trigonal CV₂ (space group #164), under uniaxial strain of +1% in the [0001] direction
functional: PBEsol
lowest optical phonon at the zone centre (negative if imaginary): 225.8 cm⁻¹

tetragonal K₂AlH₅ (space group #123)
functional: evGW0@r2SCAN
calculated band gap: 5.11 eV

hexagonal Ba₂Ag₂SnAs (space group #187)
functional: AM05
formation energy: -0.61 eV per atom

tetragonal YRh₂Sn (space group #139), +4.5% shear deformation between [110] and [001]
functional: HISS
density of states within about 0.2 eV of the Fermi level: 0.234 states/eV per atom
mean Fermi velocity: 8.186 10⁵ m/s
energy relative to the unstrained cell: 8.295 meV/atom
shear stress: 3.460 GPa

rhombohedral strontium hexafluoroplumbate (space group #148)
functional: r2SCAN
electron effective mass: 0.72 electron masses

trigonal VZr₂S₃Se₃ (space group #156)
functional: HSE06
calculated band gap: 0.00 eV

rhombohedral CaNi₄O₈ (space group #166)
functional: PBEsol
density of states within about 0.4 eV of the Fermi level: 0.614 states/eV per atom
spin polarisation near the Fermi level: 32.28 %
largest spin moment on one atom: 1.234 μB

monoclinic Sn₃Zn₃Te₅Se (space group #8)
functional: rVV10
shear modulus (Hill average): 12.37 GPa
Young's modulus (Hill average): 31.89 GPa
Poisson's ratio (Hill average): 0.289

KCoO2 (space group P4/nmm)
functional: LDA+U
remark: not the ground state
magnetic moment: 1.00 μB per atom

rhombohedral manganese metasilicate (space group #148), (0001) in-plane biaxial strain of +1.6%
functional: HISS
magnetic moment: 0.00 μB per atom

Na3AuSe2 (space group R-3c)
functional: PBEsol
remark: without LO-TO splitting
highest zone-center phonon: 248 cm⁻¹

cubic MgHfF₆ (space group #225)
functional: SCAN
volume: 15.4 Å³ per atom

orthorhombic Cd₃SSeTe (space group #44)
functional: Stillinger-Weber (force field)
shear modulus (Hill average): 27.72 GPa
Young's modulus (Hill average): 70.27 GPa
Poisson's ratio (Hill average): 0.267
longitudinal speed of sound in a polycrystal: 3.961 km/s
transverse speed of sound in a polycrystal: 2.232 km/s
elastic Debye temperature: 241.6 K

tetragonal LaPd₂Au₄ (space group #139), using the SrPd₂Au₄ cell parameters
functional: WC
density of states within about 0.2 eV of the Fermi level: 0.402 states/eV per atom

orthorhombic Mn₃CoRu₅Bi₃ (space group #44)
functional: r2SCAN
density: 11.96 g/cm³
mean distance to the nearest neighbour: 2.712 Å
lattice constant a: 4.460 Å
lattice constant b: 13.38 Å
lattice constant c: 6.313 Å
mean distance from Ru to its 8 nearest neighbours: 2.737 Å

tetragonal Mn₂GaBi₃ (space group #115)
functional: r2SCAN
formation energy: 0.13 eV per atom